DFT results

## wet-etch step in which aqueous F⁻ breaks the Sn-N bond of Sn(OH)3-NHSn(OH)3 (a surface cluster model of surface-oxidized tin nitride), with 3 extra explicit water molecules and 1 M etchant, route where the new group first attaches to the metal
ωB97M-V/SMD//B3LYP-D4 results
remark: this method missed its lab check; the change with temperature is unreliable; the metal has fewer neighbors than in many solids, so may react far more easily than its film; the metal may hold too few waters; ωB97M-V's barriers on metals are below measured ones; forms with a further bridge, which can be much lower, were left out
ΔG‡(80 °C, largest rise from reactants or any earlier minimum): 72.4 kJ/mol
log10 of the Eyring rate constant per bond (s⁻¹) at 80 °C and 1 M etchant: 2.2

## Ru/Ru(2 ML)/Pt(111) (single adatom, pseudomorphic film)
transition-state theory on RPBE with r²SCAN+rVV10's prefactor results
remark: not checked against measurements; the added element's arrangement is assumed
k_hop per path along the easiest direction (T = 25 °C): 320 s⁻¹
k_hop per path along the easiest direction (T = 100 °C): 32000 s⁻¹
k_hop per path along the easiest direction (T = 250 °C): 6.3e+06 s⁻¹
k_hop per path along the easiest direction (T = 400 °C): 1.2e+08 s⁻¹

## V_O defect in amorphous InGaZnO4 with a low density of 5.24 g/cm³, independent structural model 8 with 168 atoms
HSE06 results
remark: a learned potential made the glass; not checked against measurements
long-range migration enthalpy E_m from the ground-state site, q = +2: 1.72 eV

## decomposition CH3CHC* → CH2CHC* + H* over Si-terminated IrSi(011), indexed with b < a < c
rev-vdW-DF2 results
remark: not checked against measurements
surface reaction energy ΔE, each adsorbate in its own cell: -0.01 eV

## an adatom of Li on free-standing monolayer 2H-MoS2
rev-vdW-DF2 results
remark: depends on the cell's size; a carrier spreads over the cell; not checked against measurements
binding energy of the free neutral atom to the sheet (positive if bound): 1.82 eV

## GaF3(01-12) with a single GaF3 unit added, reaction Ga(hfac)* + 2 F* → GaF2(hfac)(g) at the added Ga atom (originally bonded to 6 F), in-plane supercell area: 2.01 nm2
HSE06-D3(BJ)//r²SCAN+rVV10 results
remark: not checked against measurements
desorption energy of the etching product: 2.16 eV

## w-AlN:Gd with Gd at 8.33% of cation sites, (0001) film, ε_xx = ε_yy = +2%, single SQS cell (Al44Gd4N48)
LDA results
remark: the same calculation in r2SCAN+rVV10 missed its lab check
in-plane optical dielectric constant (perpendicular to c): 4.88
ε_zz^∞ (z ∥ c): 5.04

## decomposition of chemisorbed or physisorbed C2H6 to surface-bound C2H5 and H on Al/Sc-terminated Al3Sc(111)
harmonic transition-state theory on rev-vdW-DF2 results
remark: this method missed its lab check on barriers
log10 of the rate constant of the forward reaction in s⁻¹ at 200 °C: -0.1
log10 of the rate constant of the forward reaction in s⁻¹ at 300 °C: 2.0
log10 of the rate constant of the forward reaction in s⁻¹ at 400 °C: 3.6
log10(k_rev/s⁻¹) at 300 °C, per site at unit coverages: 3.5
log10 of the reactive uptake coefficient per gas-surface collision at T = 300 °C: -9.9

## bare Mo(110), reaction MoO2Cl2 → MoO2Cl2* (between the inhibitors) at a full inhibitor layer of C6H6 (bound by C6H6 → C6H5* + ½ H2; 2.6 per nm²), 1.54 nm² cell
rev-vdW-DF2//r²SCAN+rVV10 results
remark: not checked against measurements; the inhibitors move aside, over an unknown barrier
energy of the adsorbed products relative to the separated reactants: -1.77 eV

## Ni/Si-terminated NiSi(111): SiIOC(CH3)(CHC(CH3)(O))* -> acac* + SiI*, acac: acetylacetonate
RPBE//rev-vdW-DF2 results
remark: the barrier may be too low, as DFT didn't follow the whole path
E_TS − E_IS, with the adsorbed reactant as initial state: 0.35 eV

## the gas-phase dissociative ionization e⁻ + GeH(NH2) → Ge(NH2)⁺ + H + 2 e⁻
ωB97M-V//ωB97X-D3(BJ) results
remark: not checked against measurements
minimum energy thermochemically required for the reaction at 0 K: 9.68 eV

## bare anatase TiO2 (101) slab, reaction HfCl3* → HfCl2* + Cl* (further dissociation; following HfCl4 → HfCl3* + Cl*; the grafted Hf is bonded to three O of the surface), 1.16 nm² simulation cell
transition-state theory on RPBE//r²SCAN+rVV10 results
remark: not checked against measurements
lg(k/s⁻¹) at 100 °C: 9.1
lg(k/s⁻¹) at 200 °C: 9.8
lg(k/s⁻¹) at 300 °C: 10.2
lg(k/s⁻¹) at 400 °C: 10.5

## a-In–Ga–Zn–O with cation ratio In:Ga:Zn = 4:2:3, O atom (bonded to 3 In and 1 Ga; 2.65 Å from the defect) at interstitial H (charge +1; as a hydroxyl; nearest metals In at 2.7 Å, Ga at 2.7 Å, In at 2.8 Å, In at 2.8 Å and Ga at 3.2 Å)
LAK on r²SCAN geometries results
remark: such values missed their lab check; a learned potential made the glass
electric quadrupole coupling constant C_Q of the O-17 nucleus: -2.67 MHz

## O interstitial at the Σ5 (210)[001] symmetric tilt grain boundary in CsCl-type NiAl, Γ = 1/0.73 atoms/nm²
PBEsol results
remark: not checked against measurements
segregation energy at the most stable site, relative to an interstitial site in bulk NiAl (negative = favourable): -2.08 eV

## hydroxylated monoclinic HfO2(-111), with 2.3 terminal OH and 2.3 bridging OH per nm², O atom (in CH3O; bonded to C, and to Hf of the surface; accepting 2 H bonds from O) of reacted SiMe3(OMe) (split into C3H9Si (on O) and CH3O (on Hf)), coverage 0.76 per nm²
r²SCAN ΔSCF on r²SCAN+rVV10 geometries results
remark: not checked against measurements; other products may be lower
core-level O 1s binding-energy shift (relative to O bonded to C and Si in gaseous SiMe3(OMe)): -1.48 eV
initial-state part of the O 1s shift (relative to O bonded to C and Si in gaseous SiMe3(OMe)): 0.37 eV
final-state (screening) part of the O 1s shift (relative to O bonded to C and Si in gaseous SiMe3(OMe)): -1.85 eV

## HfO2/SiO2 on Si(001) (model 2), mean line of the regular O atoms inside the amorphous HfO2 in a stack
r²SCAN ΔSCF on HSE06 geometries results
remark: one small model of the interface; includes this model's interface dipole
O 1s core-level shift (CLS) from the average BE inside the amorphous SiO2 covering the channel's upper face: -1.77 eV

## MoO2Cl2 + SiCl3 → MoO2Cl + SiCl4 reaction with all species adsorbed on the Si-terminated (112) surface of the tetragonal phase of MoSi2
harmonic transition-state theory on optB88-vdW//rev-vdW-DF2 results
remark: the same calculation in rev-vdW-DF2 missed its lab check on barriers; further bonds break past the saddle
lg(k_f/s⁻¹) at 200 °C, site-normalised, unit coverages: -4.9
lg(k_f/s⁻¹) at 300 °C, site-normalised, unit coverages: -1.9
lg(k_f/s⁻¹) at 400 °C, site-normalised, unit coverages: 0.2

## AlSb [F-43m], interstitial P
G0W0@r²SCAN + r²SCAN+rVV10 relaxation energies results
remark: a lower state may be missing; spin-orbit coupling matters here, and is left out; a charge may not be stable; not converged with the cell's size; not checked against measurements
trap level E_t − E_v (0/+): 0.76 eV
trap level E_t − E_v (-/0): 0.77 eV

## the reaction Mo((CH3)3CN)2(N(CH3)2)2(NH2)* → Mo((CH3)3CN)2(N(CH3)2)2* + NH2* on Mo/N-terminated β-Mo2N(001)
harmonic transition-state theory on RPBE//rev-vdW-DF2 results
log10 of the rate constant of the forward reaction in s⁻¹ at 200 °C: 10.3
log10 of the rate constant of the forward reaction in s⁻¹ at 300 °C: 10.9
log10 of the rate constant of the forward reaction in s⁻¹ at 400 °C: 11.3
log10(k_rev/s⁻¹) at 300 °C, per site at unit coverages: 1.7

## Si monovacancy near the interface between Si3N4 and Si(001), 3.8 Å from interface 2 into the Si, bonded to 4 Si atoms
HISS results
remark: one site in one model; includes a wider rearrangement of the stack; not converged with the cell's size; the same calculation in HSE06 missed its lab check
effective correlation energy U_eff at charge state 0: 0.78 eV

## the reactant complex of the gas-phase reaction MoCl5 + cyclo[OSiH2OSiH2] → Mo(OSiH2OSiH2Cl)Cl4, doublet; second reactant: a molecular model of a siloxane ring of two Si; surface modeled: silica
ωB97M-V//ωB97X-D3(BJ) results
remark: not checked against measurements
H_rel (298 K, separated reactants as zero): -84.5 kJ/mol

## Ge [Fd-3m], V on Ge's site at the coherent twin boundary on (111), charge +1
r²SCAN (VASP) results
remark: the charge may not stay on the guest
magnetic moment of V at the site nearest the fault plane: 2.05 μB
m_V away from the fault (bulk-like site): 2.02 μB

## gas-phase reaction cyclo[C(CH3)(SiI3)CHCHCHCH] → cyclo[C(CH3)(SiI2)CHCHCHCH] + I
PBE0-D3(BJ) results
remark: not checked against measurements
enthalpy change for the reaction at 298 K: 282.5 kJ/mol
reaction entropy at 298 K and 1 bar: 147 J/(mol K)

## V_O defect in the interface region of a-Al2O3 on a-InGa3Zn2O8, 2.6 Å deep in a-InGa3Zn2O8 from interface 1, bonded to 1 Ga and 2 Zn, for E_F at the valence band edge of a-InGa3Zn2O8 and O2 molecules as the reservoir
HSE06 results
remark: one site in one model; includes a wider rearrangement of the stack; not converged with the cell's size; a lower structure may be missing; not checked against measurements
formation energy of the defect with charge q = +2: -1.98 eV

## pristine Cu(111), reaction Hf(OtBu)4 → Hf(OtBu)3* + OtBu* (Hf(OtBu)4 = tetrakis(tert-butoxo)hafnium) at a full inhibitor layer of butylphosphonic acid (bound by BuPO3H2 → PC4H10O3* + ½ H2; 5.4 per nm²), 1.48 nm² slab cell, gas phase at 10 Pa
transition-state theory on rev-vdW-DF2//r²SCAN+rVV10 results
remark: not checked against measurements; a structure isn't fully relaxed; a surface atom is drawn up, over an unknown barrier; from a constrained structure, not a true saddle; its electronic state is in doubt; the final products' energy is unknown; with estimated vibrations
log10 of net reaction events per site per second at 150 °C, disregarding competing reactions: -47.3
log10 of net reaction events per site per second at 250 °C, disregarding competing reactions: -39.1
log10 of net reaction events per site per second at 350 °C, disregarding competing reactions: -33.5

## TiPt8 [I4/mmm], (100) top surface, current in that plane and perpendicular to [001], single crystal with fully diffuse surfaces
r²SCAN + a Boltzmann size-effect model results
remark: not checked against measurements; its bulk resistivity comes from a calculation that missed its lab check
electrical resistivity as a 5 nm thin film at 295 K: 20.2 uOhm cm
electrical resistivity as a 10 nm thin film at 295 K: 16.5 uOhm cm
electrical resistivity as a 20 nm thin film at 295 K: 14.6 uOhm cm

## N on O's site in amorphous In-Ga-Zn oxide (In:Ga:Zn = 10:1:1), at an O site originally bonded to Ga at 1.84 Å, In at 2.04 Å, In at 2.14 Å
HSE06 results
remark: a learned potential made the glass; not checked against measurements, and a related check on crystals missed; one site in one model
ΔE for filling V_O with ½N2 (q = 0 → -1, E_F = E_CBM, negative if favorable): 1.00 eV
ΔE for filling V_O with ½N2 (q = +2 → -1, E_F = E_CBM, negative if favorable): 1.12 eV

## Zr7P4 [C2/m]
rev-vdW-DF2 results
remark: not checked against measurements
harmonic formation enthalpy at 298 K relative to solid Zr and black P: -1.223 eV per atom

## Σ3 (22-1)/(001)[1-10] asymmetric tilt grain boundary in fluorite CoSi2
LAK + Landauer transport results
remark: the same calculation in r2SCAN missed its lab check on pure metals' clean boundaries; a lower structure may exist
AR: 2.91 fΩ m²
1 − T̄ for electrons incident from the (22-1) grain (T̄ = mean transmission probability): 70.3 %
1 − T̄ for electrons incident from the (001) grain (T̄ = mean transmission probability): 69.3 %
areal Landauer conductance: 0.2398 ×10¹⁵ S/m²

## isolated Ne⁰–Xe⁰ atom pair, vs. E_cm, classical scattering on the repulsive part of V(r), lowest state found
scalar-relativistic CCSD(T) results
remark: the same calculation in r2SCAN missed its lab check on noble gases' repulsion below 80 eV
σ_MT(E = 100 eV): 3.62 Å²
σ_MT(E = 300 eV): 2.16 Å²
σ_MT(E = 1000 eV): 1.07 Å²

## bare Ru(0001), reaction HfCp(NMe2)3 → Hf(C5H5)(NMe2)2* + NMe2* (HfCp(NMe2)3 = (cyclopentadienyl)tris(dimethylamido)hafnium), 1.01 nm² cell
r²SCAN+rVV10 results
remark: crowded by its periodic images
q_Bader of the reacting Ru atom at the transition state: 0.08 e
q_Bader of the reacting Hf atom at the transition state: 2.12 e
q_Bader of the reacting N atom at the transition state: -1.12 e

## the reaction Ir(MeCp)(cod)(g) + 75/4 O2(g) → Ir(s) + 14 CO2(g) + 19/2 H2O(g), cod: 1,5-cyclooctadiene
optB88-vdW//rev-vdW-DF2 results
remark: this method missed its lab check, putting depositions too far uphill
electronic energy of reaction: -78.01 eV
free energy change of the reaction at 200 °C, 1 bar of each gas: -80.01 eV
free energy change of the reaction at 300 °C, 1 bar of each gas: -80.52 eV
free energy change of the reaction at 400 °C, 1 bar of each gas: -81.03 eV